First-principles data

| Formula | Symmetry | Case | Theory | Result |
|---|---|---|---|---|
| CrAl(110) | No. 129 | t_film = 12.6 Å | DFT-HSE06 | computed band gap 0.0 eV |
| NaLiPbGeCl6 | No. 146 | - | DFT-HSE06 | E_form -1.4 eV/atom |
| Mg5Al9 | No. 166 | - | DFT-r2SCAN | electronic DOS in a window of about ±0.4 eV centered on the Fermi energy 0.390 states/eV per atom |
| CdHg2SeTe2(100) | No. 36 | t_film = 20.2 Å | DFT-HSE06 | computed smallest direct gap 1.066 eV |